Calculated properties

formula  symmetry  theory  ΔEf [eV per atom]
Si5As3H3  P63  r2SCAN  -0.03